{"formula": "IrAl8", "sg": "I4/mmm", "xc": "WC", "volume [Å³ per atom]": 15}
{"formula": "AlCr2", "sg": "I4/mcm, no. 140", "xc": "WC", "volume [Å³ per atom]": 13}